Au4Sn3 intermetallic (No. 220), antimony replacing tin, on 1 of 12 sublattice sites by HSE06 -> density of states within about 0.4 eV of the Fermi level 0.319 states/eV per atom
Ba2SrAg2 intermetallic (No. 127), neutral strontium antisite on the barium site, 30-atom cell, chemical potentials of the pure elements by BEEF-vdW (remark: doubtful: it includes the strain energy of another functional's geometry) -> formation energy 0.0 eV
La2Y2Ge2O(100) slab (No. 139), t_film = 6.8 Å by r2SCAN+D3(BJ)-ATM -> surface energy 1.2 J/m2
SnGeSSe (No. 11), two-dimensional structure, 2L by HSE06@PBE -> ionization potential 5.0 eV